We ran vdW-DF-cx on tetragonal MgAg₂SiSe₄ (I4̄2m) (remark: without LO-TO splitting) and found that its top optical phonon is 408 cm⁻¹.
We ran HSE06 on CaPdAlSi2 (I-4m2) (+3.6% biaxial strain in the (100) plane, other dimensions held) (remark: without LO-TO splitting) and found that its top optical phonon is 371 cm⁻¹.